Q: What does r2SCAN ΔSCF on r2SCAN+rVV10 geometries give for a surface Ti atom (bonded to H and 9 Ti, and to S of the adsorbate; 0.1 Å below the adsorbate-free surface's top heavy atom) beside reacted EtSH (split into C2H5S (on Ti) and H (on Ti)) on bare (0001)-oriented titanium surface (coverage 0.84 × 10¹⁴ cm⁻²) (remark: its lab check passed, but had no case like this; other products may be lower)?
A: The Ti 2p3/2 BE (vs. E_F, one-point calibration to experiment) is 453.55 eV, the Ti 2p3/2 binding energy shift relative to the substrate peak is -0.17 eV, the Ti 2p3/2 XPS shift due to initial-state effects, measured from the substrate's own peak is -0.15 eV and the Ti 2p3/2 core-level shift from the substrate line (final-state part only) is -0.02 eV.

Task: estimate the PBEsol ΔSCF on r2SCAN+rVV10 geometries result for a surface Ti atom (bonded to 5 N, and to S of the adsorbate; level with the adsorbate-free surface's top heavy atom; one of 2 alike) beside the adsorbed product of the step H2S → SH* + H* (H2S dissociates at a bond to H) on bare TiN(100) surface (coverage 0.86 × 10¹⁴ cm⁻²) (remark: its lab check passed, but had no case like this; its calibration, in a metal, may not carry over; the product may have lower forms).
Answer: Ti 2p3/2 BE (vs. E_F, one-point calibration to experiment) 454.99 eV

Q: What does r2SCAN ΔSCF on r2SCAN+rVV10 geometries give for a Ti atom (in C4H12N2Ti; bonded to 2 N, and to 3 Ir of the surface) of the adsorbed product of the step Ti(NMe2)3* → Ti(NMe2)2* + NMe2* (earlier: Ti(NMe2)4 dissociates at its bond to NMe2) on bare (111)-oriented iridium surface (coverage 0.98 × 10¹⁴ cm⁻²) (remark: its lab check passed, but had no case like this; its calibration, in a metal, may not carry over; the product may have lower forms; less sure for a transition metal in a compound)?
A: The Ti 2p3/2 BE (vs. E_F, one-point calibration to experiment) is 454.61 eV.

Q: What does r2SCAN ΔSCF on r2SCAN+rVV10 geometries give for a surface Ti atom (bonded to 5 O, and to O of the adsorbate; 1.6 Å below the adsorbate-free surface's top heavy atom; one of 3 alike) beside intact adsorbed Hf(OMe)4 on surface-hydroxylated anatase TiO₂(001) (4.7 OH_t/nm²) (coverage 0.78 × 10¹⁴ cm⁻²) (remark: its lab check passed, but had no case like this; the real surface's full reconstruction is left out; its calibration, in a metal, may not carry over; less sure for a transition metal in a compound)?
A: The Ti 2p3/2 core-level binding energy (CLBE, from the surface's pre-adsorption vacuum level, aligned to one measured peak) is 463.40 eV.